At the r2SCAN meta-GGA level, the (001) Ca3Hf7C7O3 surface in P4/mmm shows a specific surface energy of 0.64 J m⁻².
According to r2SCAN+rVV10, NaBaZnAlSe4 in P4/nbm has a volume per atom of 24.1 Å³ per atom.